Simulation summary

| formula | symmetry | theory | total magnetic moment per atom [Bohr magnetons per atom] |
|---|---|---|---|
| AlB2-type CrB2 | P6/mmm | HSEsol | 0.74 |